Computed values

Mg2Cd2HgTe5 [Cm], I substituting for Te (next to 2 Hg and 2 Mg), 1 in 15 by PBEsol -> energy of substitution 0.31 eV
(010) ordered Mg$_{0.5}$Zn$_{0.5}$Se surface [Pmc2$_1$], 7.1 Å thick film by WC -> IP 6.00 eV
barium strontium manganese oxide (BaSrMn$_2$O$_5$) [P4/mmm], Mn-site Ti (Ti$_\text{Mn}$), 1 in every 8 substituted by r²SCAN (remark: not the ground state) -> N(E) within ~0.4 eV of E$_F$ 0.138 states/eV per atom, spin polarization near E$_F$ 98.86 %, total magnetization of the cell 29 Bohr magnetons, largest local magnetic moment (spin contribution) 3.660 Bohr magnetons
GeLi$_2$S$_4$Zn [Pc], Ge-site Bi (Bi$_\text{Ge}$), 1 in every 4 substituted by r²SCAN -> unit-cell parameter a 6.316 angstrom, b 6.637 angstrom, unit cell dimension c 10.09 angstrom, mean dopant–neighbour distance over the 4 closest atoms 2.576 angstrom, relative variation of the volume per atom 3.162 %
AgCoCuNi$_3$Sn$_2$ [Pm] by PBEsol -> atomic volume 13.5 Å^3/atom
(001) intermetallic Nb$_6$Mo$_5$Mn surface [Immm], 6.7 Å thick film by r²SCAN -> γ$_{surf}$ 2.88 J m-2
(101) intermetallic Zr$_4$NiBi$_2$ surface [I4/mcm], 11.5 Å thick film by HSE06 -> WF 3.47 eV
ordered Hf$_{0.25}$Ti$_{0.75}$N [C2/m], Ti-site Mo (Mo$_\text{Ti}$) (site 2 of 3), 1 in every 18 substituted by r²SCAN -> N(E) within ~0.4 eV of E$_F$ 0.388 states/eV per atom